Calculations on orthorhombic La2Cu3Ge (space group #25) with r²SCAN yield an intrinsic resistivity at 300 K of 53 μΩ cm.

With HSE06, we obtain for rhombohedral Ir4P4Te3S (space group #146) an a-axis lattice constant of 8.367 Å, a c lattice constant of 10.40 Å, a mass per unit volume of 10.33 g/cc, a ⟨dNN⟩ of 2.378 Å, a minimum first-shell distance around Ir of 2.365 Å and a longest Ir bond length in the first coordination shell of 2.597 Å.

With r²SCAN, we obtain for YTiO (space group P4/nmm) a density of electronic states g(E) within roughly 0.2 eV on either side of the Fermi level of 0.881 states/eV per atom.

With SCAN, we obtain for tetragonal HfAu (space group #123) a density of electronic states g(E) within roughly 0.2 eV on either side of the Fermi level of 0.882 states/eV per atom, an average electron speed at the Fermi level of 5.848 10⁵ m/s, a direction-averaged Drude plasma frequency of 7.096 eV, a basal-plane Drude plasma energy ħω_p of 7.456 eV, an intraband plasma frequency ωp (E ∥ c) of 6.317 eV and a (ρλ)_avg over directions of 6.619 10⁻¹⁶ Ω m².

With GGA-PBEsol, we obtain for orthorhombic Cd4ZnSe2Te3 (space group #44) a bulk modulus B of 47 GPa.

With rSCAN, we obtain for RbAgMgCl4 (space group I4mm) an average volume per atom of 26 Å3/atom.

With GGA-PBEsol, we obtain for trigonal TlPbGaF6 (space group #143) (remark: without LO-TO splitting) a highest Γ-point phonon frequency of 499 cm⁻¹.

With vdW-DF-C09, we obtain for Cd4STe3 (space group Pmn21) a formation energy from the elements of -0.4 eV atom⁻¹.

Calculations on Al5N4Sb (space group I-4m2) with PET-OMat-S (machine-learned potential) yield a formation energy from the elements of -1.0 eV atom⁻¹.

With GW (G0W0@r2SCAN), we obtain for cubic In7AlP8 (space group #216) a calculated band-gap energy of 1.6 eV.

With rVV10, we obtain for rhombohedral Lu2PbI2 (space group #166) (biaxially strained by -2.25% in the (0001) plane) a density of electronic states g(E) within roughly 0.2 eV on either side of the Fermi level of 0.235 states/eV per atom, a strain-induced change in total energy of 7.074 meV atom⁻¹ and a ⟨σ∥⟩ (tension positive) of -1.354 GPa.

With r²SCAN, we obtain for tetragonal B2NAs (space group #115) (+0.8% strain applied along the [001] axis) a calculated minimum direct band gap of 0.166 eV.